compound, symmetry, method, ΔH_f [eV atom⁻¹]
CaYIr2, P4/mmm, r²SCAN+rVV10, -0.5